* hydroxylated α-cristobalite SiO2(101) surface with a single-silanol density of 4.9 OH/nm², etch step (*NH)3SiF + HF(g) + HF(g) → (*NH)2SiF2 + *NH2 + HF(g) (HF breaking the Si-N back bond, with a second HF as the proton's relay; NH in place of three of the site's O neighbours), 1.63 nm^2 surface supercell: rev-vdW-DF2//r2SCAN+rVV10 (remark: not checked against measurements; a better way to the gas may need less) desorption energy of the gaseous product 0.51 eV